{"compound": "monoclinic NbHfS₂Te₂", "space_group": "Cm", "method": "HSE06+D3(BJ)", "remark": "doubtful: the average over energy may be far from the value at the Fermi level itself, and can even change the other way", "density of states within about 0.4 eV of the Fermi level [states/eV per atom]": 0.386}